Calculated properties

Task: estimate the DFT (PBEsol) result for SnPbSSe in R3m.
Answer: elastic stiffness coefficient c44 50.76 GPa, Poisson's ratio νH in the Hill approximation 0.263, aggregate compressional wave velocity VP 3.787 km/s, S-wave velocity of the polycrystalline material 2.147 km/s and Debye temperature from elastic constants 239.9 K